Calculated properties

Na4LiSbO5 (Cm, no. 8) was studied in r2SCAN50 (remark: doubtful: it includes the strain energy of another functional's geometry), where its Li5SbO5–Na5SbO5 mixing energy (C2/m endmembers as reference) equals 38.31 meV/atom.
Within r2SCAN50, Na3Li2SbO5 (Cm) (remark: doubtful: it includes the strain energy of another functional's geometry) is found to have a Li5SbO5–Na5SbO5 mixing energy (C2/m endmembers as reference) of 39.92 meV/atom.